Calculated properties

crystal  symmetry  method  VRH shear modulus G [GPa]  Hill-averaged Young's modulus [GPa]  elastic constant C11 [GPa]  elastic constant C12 [GPa]  elastic constant C13 [GPa]  elastic constant C33 [GPa]
IMgScSe2  I-4m2  PET-OMAD-S (machine-learned potential)  14.32  38.61  50.60  27.65  40.30  92.85